When ZrTiC [R3m] is calculated with DFT-LDA, the mean density of states in a window of roughly ±0.2 eV centred on EF is 0.532 states/eV per atom and the average vF is 3.269 10⁵ m/s.
When the (001) facet of FeSi-type AuBe (11.6 Å slab) is calculated with PBE+SOC, the mean density of states in a window of roughly ±0.2 eV centred on EF is 0.215 states/eV per atom.
We ran DFT (PBEsol) on the (110) facet of IrPd [P4/mmm] (3.9 Å slab) and found that its mean density of states in a window of roughly ±0.2 eV centred on EF is 1.824 states/eV per atom.
When the (111) facet of Pt3Au [Pm-3m] (9.3 Å slab) is calculated with DFT (PBEsol) (remark: doubtful), the mean density of states in a window of roughly ±0.2 eV centred on EF is 1.111 states/eV per atom.
We ran r2SCAN meta-GGA on the (100) surface of Pt2GeSi [Pmma] (9.8 Å film) and found that its mean density of states in a window of roughly ±0.2 eV centred on EF is 0.156 states/eV per atom.
We ran DFT (PBE) on the (11-20) facet of RuRh [R-3m] (4.0 Å slab) and found that its mean density of states in a window of roughly ±0.2 eV centred on EF is 1.617 states/eV per atom.
When the (110) facet of L21 TiFe2Sn (4.2 Å slab) is calculated with DFT (PBE) (remark: doubtful), the mean density of states in a window of roughly ±0.2 eV centred on EF is 1.613 states/eV per atom.
We ran DFT (PBEsol) on the (10-10) facet of Li5Bi [R32] (7.6 Å slab) and found that its mean density of states in a window of roughly ±0.2 eV centred on EF is 0.326 states/eV per atom.